crystal; symmetry; functional; energy of mixing from In3Al2P5 and In3Ga2P5 in the R3m structure [meV/atom]
ordered In0.6Al0.1Ga0.3P; Pm, no. 6; GFN1-xTB (tight binding); -7.818